crystal & system & method & remark & energy relative to the wurtzite phase [meV per formula unit] \\
\hline
zinc blende ZnO with Al on 12.5% of the cation sites and compensating vacancies on 6.25% of the cation sites & stress-free, one quasi-random Zn39Al6O48 cell & HSE06 on r²SCAN+rVV10 geometries & not checked against measurements & 28.2 \\
P-doped layered hexagonal GaN, held flat, with P on 2.08% of anion sites & stress-free, Ga48PN47 cell & r²SCAN+rVV10 & not checked against measurements & 493.3 \\
zinc-blende-type AlN alloyed with Mg and Hf at cation fractions of 12.5% and 12.5%, respectively & stress-free, one quasi-random Al36Mg6Hf6N48 cell & LDA & not checked against measurements & 108.9 \\
layered hexagonal (held flat) ZnO with Na on 16.7% of the cation sites and Ga on 16.7% of the cation sites & stress-free, one quasi-random Zn32Na8Ga8O48 cell & r2SCAN & not checked against measurements & 73.0 \\
zinc-blende-type AlN alloyed with Zn and W at cation fractions of 12.5% and 4.17%, respectively & stress-free, one quasi-random Al40Zn6W2N48 cell & LDA & not checked against measurements & 23.3 \\
rock salt GaN with Be on 4.17% of the cation sites and Sn on 4.17% of the cation sites & stress-free, one quasi-random Ga44Be2Sn2N48 cell & HSE06 on r²SCAN+rVV10 geometries & the same calculation in r2SCAN+rVV10 missed its lab check & 917.0 \\
Al-doped zinc-blende ZnO (8.33% of cation sites) with 4.17% compensating cation vacancies & stress-free, one quasi-random Zn42Al4O48 cell & r²SCAN+rVV10 & not checked against measurements & 22.1 \\
As-doped layered hexagonal Al0.67Sc0.33N, held flat, with As on 2.08% of anion sites & stress-free, one quasi-random Al32Sc16N47As cell & r2SCAN & not checked against measurements & 136.2 \\